Calculated properties

* Cu2NiPtSr4 in P-6m2, hexagonal: isotropic Eliashberg theory in r2SCAN r2SCAN superconducting transition temperature from isotropic Eliashberg theory 0.0 K
* Cd2CeF4O2 in P-3m1, trigonal: r2SCAN+rVV10 mean atomic volume 13.7 A^3/atom